Computed values

## non-crystalline Ta₂O₅ with 4.7 surface OH groups per square nanometer, reaction C4H9S* + H2O → BuSH + OH* at a full inhibitor layer of butanethiol (bound by BuSH + OH* → C4H9S* + H2O; 3.1 per nm²), 1.27 nm² surface unit cell
r2SCAN+rVV10 results
remark: one patch of a glass that a learned potential made; the slab has a lower form
length of the new O-Ta bond in the product: 1.88 Å